DFT results

orthorhombic Bi3InO7 [#20] by r²SCAN shifted to the HSE06 gap → RI (long-wavelength limit) 4.80, high-frequency dielectric constant 23.1, refractive index at 589 nm 2.13, long-wavelength birefringence 4.019, optical anisotropy Δn (589 nm) 1.088, photon energy hν at the 1 per micron onset of direct absorption 0.51 eV
orthorhombic SrGaZr2N4 [#63] by DFT-r2SCAN → Sr 4d partial density of states at the Fermi level per eV per Sr atom 0.077, Ga 4s partial density of states at the Fermi level per eV per Ga atom 0.010, Ga 4p partial density of states at the Fermi level per eV per Ga atom 0.018, Zr 4d partial density of states at the Fermi level per eV per Zr atom 0.57, N 2p partial density of states at the Fermi level per eV per N atom 0.059
YSc2P3 [Immm] by DFT-r2SCAN → elastic stiffness C11 183 GPa, elastic stiffness C12 36.4 GPa, elastic stiffness C13 72.4 GPa, elastic stiffness C22 215 GPa, elastic stiffness C23 36.8 GPa, elastic stiffness C33 181 GPa
orthorhombic SrNiSn4 [#63] by DFT-r2SCAN → N(E_F) with SOC 0.49 per eV per atom